[r2SCANh] Mg16Ti7SnO32 [C2]: calculated band gap in the presence of spin-orbit coupling = 5.00 eV, density ρ = 3.74 g/cc, energy above the lowest-energy combination of other phases = 7 meV atom⁻¹
[r2SCANh] Ta₈Cu₂₃TlSe₃₂ [#111]: calculated band gap in the presence of spin-orbit coupling = 1.21 eV, density ρ = 6.14 g/cc, energy above the lowest-energy combination of other phases = 37 meV atom⁻¹